{"formula": "NiCoSi₂", "sg": "Pmm2, orthorhombic", "case": "+3% shear strain between [001] and [010]", "xc": "DFT-LDA", "mean density of states in a window of roughly ±0.2 eV centred on EF [states/eV per atom]": 0.453, "⟨vF⟩ [10⁵ m/s]": 3.358, "highest spin moment of any atom [Bohr magnetons]": 0.000, "strain energy [meV atom⁻¹]": 4.843, "σ_shear [GPa]": 4.761}
{"formula": "ScGaN2", "sg": "R-3m", "xc": "DFT (PBEsol)", "volume per atom [Å^3/atom]": 10}
{"formula": "MgIn3", "sg": "Pm-3m", "xc": "r2SCAN meta-GGA", "mean density of states in a window of roughly ±0.2 eV centred on EF [states/eV per atom]": 0.354, "⟨vF⟩ [10⁵ m/s]": 13.44}
{"formula": "AlGaIn₂Se₆", "sg": "R3, rhombohedral", "case": "+2.25% uniaxial strain along [0001], other dimensions held", "xc": "SevenNet-l3i5 (machine-learned potential)", "strain energy [meV atom⁻¹]": 3.410, "uniaxial normal stress (compression negative) [GPa]": 1.968}
{"formula": "Pb₂TeS", "sg": "Fmmm, orthorhombic", "xc": "r2SCAN meta-GGA", "crystal density [g/cc]": 8.174, "average nearest-neighbor distance [Å]": 3.082, "lattice parameter a [Å]": 7.774, "lattice constant b [Å]": 10.56, "lattice parameter c [Å]": 11.37, "first-shell ⟨d⟩ at the Pb site [Å]": 3.394}
{"formula": "HfZrSiTa", "sg": "Pm", "xc": "DFT (PBEsol)", "mean density of states in a window of roughly ±0.2 eV centred on EF [states/eV per atom]": 0.896}
{"formula": "HfSnS4", "sg": "P-3m1", "case": "-0.8% biaxial strain in the (0001) plane", "xc": "r2SCAN meta-GGA", "calculated lowest direct bandgap [eV]": 1.916}
{"formula": "Sb₂S₃", "case": "2D form", "xc": "PBE+D4", "me* [m0]": 0.20}
{"formula": "Cr₂SrF₁₀", "sg": "C2, monoclinic", "xc": "PBE+U", "highest spin moment of any atom [Bohr magnetons]": 2.010}
{"formula": "AlGa₂InP₄", "sg": "Amm2, orthorhombic", "xc": "DFT (PBEsol)", "εs": 13}
{"formula": "Ru₃Cu", "sg": "R3̄m, rhombohedral", "case": "on the lattice of CuAl3", "xc": "DFT (PBE)", "mean density of states in a window of roughly ±0.2 eV centred on EF [states/eV per atom]": 1.098}
{"formula": "AgAl3", "sg": "P4/mmm", "case": "-2% biaxial strain in the (001) plane", "xc": "EAM (force field)", "lowest optical phonon frequency at Γ (imaginary shown as negative) [cm⁻¹]": 94.70}
{"formula": "WRuN₂", "sg": "R3̄m, rhombohedral", "xc": "AM05", "mean density of states in a window of roughly ±0.2 eV centred on EF [states/eV per atom]": 0.587, "⟨vF⟩ [10⁵ m/s]": 5.503}
{"formula": "SnSi3C2Ge2", "sg": "Pmm2", "case": "+0.75% uniaxial strain along [010]", "xc": "DFT (PBEsol)", "mean density of states in a window of roughly ±0.2 eV centred on EF [states/eV per atom]": 0.222, "strain energy [meV atom⁻¹]": 0.355, "uniaxial normal stress (compression negative) [GPa]": 1.045}
{"formula": "Sn₈AuCu", "sg": "C222, orthorhombic", "xc": "r2SCAN meta-GGA", "enthalpy of formation [eV/atom]": 0.1}
{"formula": "BiSbSe₃", "case": "2D form", "xc": "DFT-LDA", "remark": "doubtful", "ionization energy [eV]": 5.9}